Q: What does hybrid DFT (HSE06) give for Fr4Au4Se3S (space group Imm2) (remark: doubtful: it includes the strain energy of another functional's geometry)?
A: The formation energy referenced to the Cmcm phases of FrAuSe and FrAuS is 1.155 meV per atom.